{"compound": "rock-salt strontium monoxide", "system": "+1.6% biaxial strain in the (001) plane", "method": "DFT-r2SCAN", "ρ_calc [g cm⁻³]": 4.894, "mean nearest-neighbour distance [Å]": 2.559, "shortest bond length from O to its first coordination sphere [Å]": 2.559, "largest O–ligand distance in the first coordination shell [Å]": 2.621, "strain perpendicular to the (001) plane [%]": -0.823, "lab value": "unstrained SrO (Fm-3m): density 4.9 g/cm³"}
{"compound": "MgSn8", "space_group": "No. 139", "method": "DFT-PBEsol", "ρ_calc [g cm⁻³]": 6.976, "mean nearest-neighbour distance [Å]": 3.224, "lattice constant a [Å]": 10.41, "lattice parameter c [Å]": 4.278, "average nearest-neighbor distance at the 12-coordinate Sn site [Å]": 3.332}
{"compound": "AlPb", "space_group": "No. 123", "method": "DFT-PBEsol", "ρ_calc [g cm⁻³]": 8.059, "mean nearest-neighbour distance [Å]": 3.191, "average distance from Pb to its 12 nearest neighbors [Å]": 3.252, "average distance from Al to its 12 nearest neighbors [Å]": 3.252}
{"compound": "Na3ZnF6", "space_group": "No. 12", "method": "DFT-PBEsol", "ρ_calc [g cm⁻³]": 3.225, "mean nearest-neighbour distance [Å]": 2.036, "lattice constant a [Å]": 9.670, "b-axis length [Å]": 5.651, "lattice parameter c [Å]": 5.613, "conventional-cell β [degrees]": 123.5}
{"compound": "Sc3Bi2Te", "space_group": "No. 12", "method": "DFT-r2SCAN", "ρ_calc [g cm⁻³]": 7.079, "mean nearest-neighbour distance [Å]": 2.975, "average distance from Bi to its 6 nearest neighbors [Å]": 2.979}
{"compound": "Pb2ZnSnTe4", "space_group": "No. 166", "method": "DFT-r2SCAN", "ρ_calc [g cm⁻³]": 7.379, "mean nearest-neighbour distance [Å]": 3.105, "lattice constant a [Å]": 4.434, "lattice parameter c [Å]": 43.97, "average nearest-neighbor distance at the 6-coordinate Zn site [Å]": 2.968}
{"compound": "CaMg5Sb4", "space_group": "No. 164", "method": "DFT-r2SCAN", "ρ_calc [g cm⁻³]": 3.938, "mean nearest-neighbour distance [Å]": 2.906, "lattice constant a [Å]": 4.615, "lattice parameter c [Å]": 14.83, "average nearest-neighbor distance at the 7-coordinate Sb site [Å]": 3.002}
{"compound": "L12 Fe3Ga", "system": "+1% biaxial strain in the (001) plane", "method": "DFT-r2SCAN", "ρ_calc [g cm⁻³]": 8.142, "mean nearest-neighbour distance [Å]": 2.566, "shortest bond length from Fe to its first coordination sphere [Å]": 2.566, "largest Fe–ligand distance in the first coordination shell [Å]": 2.600, "strain perpendicular to the (001) plane [%]": -1.725}
{"compound": "ScVO4", "space_group": "P2/c", "method": "DFT-PBEsol", "ρ_calc [g cm⁻³]": 4.405, "mean nearest-neighbour distance [Å]": 1.826, "lattice constant a [Å]": 4.746, "b-axis length [Å]": 5.194, "lattice parameter c [Å]": 4.933, "conventional-cell β [degrees]": 97.55, "lab value": "ScVO4 (I41/amd): density 3600 kg/m³"}
{"compound": "CsRbIn2Cl6", "space_group": "No. 8", "method": "DFT-PBEsol", "ρ_calc [g cm⁻³]": 3.018, "mean nearest-neighbour distance [Å]": 2.621, "b-axis length [Å]": 8.791, "lattice parameter c [Å]": 5.951, "conventional-cell β [degrees]": 112.7, "mean first-shell distance at the Cl site [Å]": 2.436}
{"compound": "ZnAgCu", "space_group": "I4mm", "method": "DFT-r2SCAN", "ρ_calc [g cm⁻³]": 9.310, "mean nearest-neighbour distance [Å]": 2.565, "lattice constant a [Å]": 3.020, "lattice parameter c [Å]": 9.265, "average nearest-neighbor distance at the 12-coordinate Zn site [Å]": 2.739}
{"compound": "Zn4Hg2Se2TeS3", "space_group": "No. 5", "method": "DFT-PBEsol", "ρ_calc [g cm⁻³]": 6.139, "mean nearest-neighbour distance [Å]": 2.416, "lattice constant a [Å]": 5.710, "b-axis length [Å]": 17.33, "lattice parameter c [Å]": 5.709, "conventional-cell β [degrees]": 90.46}
{"compound": "HfNbCu", "space_group": "No. 129", "method": "DFT-r2SCAN", "ρ_calc [g cm⁻³]": 10.83, "mean nearest-neighbour distance [Å]": 2.729, "lattice constant a [Å]": 3.325, "lattice parameter c [Å]": 9.286, "average nearest-neighbor distance at the 14-coordinate Cu site [Å]": 2.932}
{"compound": "KC", "space_group": "No. 71", "method": "DFT-HSE06", "ρ_calc [g cm⁻³]": 1.605, "mean nearest-neighbour distance [Å]": 2.131, "lattice constant a [Å]": 4.783, "b-axis length [Å]": 6.028, "lattice parameter c [Å]": 7.338, "average nearest-neighbor distance at the 6-coordinate K site [Å]": 3.057, "lab value": "KC (I41/acd): density 1.62 g/cm³ (X-ray)"}
{"compound": "In5N3As2", "space_group": "R3m", "method": "DFT-PBEsol", "ρ_calc [g cm⁻³]": 6.402, "mean nearest-neighbour distance [Å]": 2.281, "lattice constant a [Å]": 3.779, "lattice parameter c [Å]": 48.20, "mean first-shell distance at the In site [Å]": 2.311}
{"compound": "SrP", "space_group": "No. 12", "method": "DFT-r2SCAN", "ρ_calc [g cm⁻³]": 3.699, "mean nearest-neighbour distance [Å]": 2.653, "lattice constant a [Å]": 10.93, "b-axis length [Å]": 4.301, "lattice parameter c [Å]": 4.597, "conventional-cell β [degrees]": 99.81}
{"compound": "ordered Sr1.75Ca0.25As", "space_group": "No. 160", "method": "DFT-r2SCAN", "ρ_calc [g cm⁻³]": 2.988, "mean nearest-neighbour distance [Å]": 3.016, "lattice constant a [Å]": 9.062, "lattice parameter c [Å]": 22.34, "average nearest-neighbor distance at the 6-coordinate As site [Å]": 3.055}
{"compound": "Mn2GeS4", "space_group": "No. 121", "method": "DFT-PBEsol", "ρ_calc [g cm⁻³]": 3.584, "mean nearest-neighbour distance [Å]": 2.262, "lattice constant a [Å]": 5.264, "lattice parameter c [Å]": 10.39, "average nearest-neighbor distance at the 3-coordinate S site [Å]": 2.287, "lab value": "Mn2GeS4 (orthorhombic, Pnma): density 3.56 g/cm³ (experimental)"}
{"compound": "Pt2Te2ClF3", "space_group": "P1", "method": "rVV10", "ρ_calc [g cm⁻³]": 7.408, "mean nearest-neighbour distance [Å]": 2.186, "lattice constant a [Å]": 3.929, "b-axis length [Å]": 6.565, "lattice parameter c [Å]": 6.738, "mean nearest-neighbor distance dNN(Cl) [Å]": 2.458}
{"compound": "Ba5Mg", "space_group": "P-62m", "method": "DFT-PBEsol", "ρ_calc [g cm⁻³]": 4.007, "mean nearest-neighbour distance [Å]": 4.007, "lattice constant a [Å]": 7.169, "lattice parameter c [Å]": 6.619, "average nearest-neighbor distance at the 12-coordinate Ba site [Å]": 4.119}
{"compound": "BaSrWMoO8", "space_group": "I-4", "method": "DFT-HSE06", "ρ_calc [g cm⁻³]": 5.514, "mean nearest-neighbour distance [Å]": 1.921, "lattice constant a [Å]": 5.539, "lattice parameter c [Å]": 12.42, "average distance from Ba to its 8 nearest neighbors [Å]": 2.736, "average distance from Sr to its 8 nearest neighbors [Å]": 2.670}
{"compound": "ordered BiTe0.5S0.5", "space_group": "No. 160", "method": "DFT-PBEsol", "ρ_calc [g cm⁻³]": 8.694, "mean nearest-neighbour distance [Å]": 2.992, "lattice constant a [Å]": 3.916, "lattice parameter c [Å]": 24.92, "average nearest-neighbor distance at the 6-coordinate Bi site [Å]": 3.073, "lab value": "BiTe0.5S0.5 (ingodite, P-3m1): density 7.98 g/cm³ (from X-ray cell)"}
{"compound": "Rh10SnPb", "space_group": "No. 12", "method": "DFT-r2SCAN", "ρ_calc [g cm⁻³]": 12.61, "mean nearest-neighbour distance [Å]": 2.693, "lattice constant a [Å]": 7.785, "b-axis length [Å]": 7.825, "lattice parameter c [Å]": 6.172, "conventional-cell β [degrees]": 108.4}
{"compound": "CaZn2GeSi", "space_group": "I-4m2", "method": "DFT-r2SCAN", "ρ_calc [g cm⁻³]": 4.835, "mean nearest-neighbour distance [Å]": 2.623, "lattice constant a [Å]": 4.154, "lattice parameter c [Å]": 10.81, "average nearest-neighbor distance at the 8-coordinate Ge site [Å]": 2.749}